Calculated properties

crystal, space group, case, expt., functional, remark, result
triclinic C4H5N3O5, No. 2, (001) plane strained biaxially by +0.75%, -, DSH, -, theoretical minimum direct band gap 5.630 eV
hexagonal WSi2, P6222, -, -, v2-sregTM, doubtful: the gap is so narrow that the bands may be crossed or inverted, theoretical minimum direct band gap 0.739 eV
triclinic CsRbBi2O5, No. 1, -, -, WC, -, theoretical minimum direct band gap 1.354 eV
Al5PAs3Sb, Imm2, -, -, HSE12s+SOC, -, theoretical minimum direct band gap 1.567 eV; reciprocal of the direction-averaged inverse hole effective mass 0.285 m_0
K4F3Br, Pmmm, -, -, DFT-HSE06, -, theoretical minimum direct band gap 5.831 eV
orthorhombic calcium tetraborate, No. 63, -, -, DFT-HSE06, -, theoretical minimum direct band gap 8.898 eV
gurimite (barium orthovanadate), -, +1% [1-100] uniaxial strain, "unstrained Ba3V2O8 (rhombohedral, R-3m): optical gap = 4.0 eV (fundamental absorption boundary, optical absorption)", DFT-HSE06, -, theoretical minimum direct band gap 5.500 eV; median optical transition energy E_med 9.362 eV
monoclinic BiAs7S12, No. 6, (010) plane strained biaxially by +0.8%, -, rVV10, -, theoretical minimum direct band gap 0.961 eV